| Crystal | Space group | Case | Method | Remark | Result |
|---|---|---|---|---|---|
| Y4In3Cu | Im-3m | - | DFT (LDA) | - | density of states within about 0.4 eV of the Fermi level 0.729 states/eV per atom; energy of mixing from YCu and YIn in the Pm-3m structure 43.01 meV/atom |
| rhombohedral ordered CoGe0.25Si0.75 | R3, #146 | neutral germanium antisite on the silicon site, 32-atom host supercell, chemical potentials taken from the elemental phases | DFT (LDA) | doubtful: it includes the strain energy of another functional's geometry | formation energy 0.8 eV |